Computed values

Task: estimate the MS0 result for CaMg2Hg2 (space group I4/mmm).
Answer: formation energy -0.49 eV per atom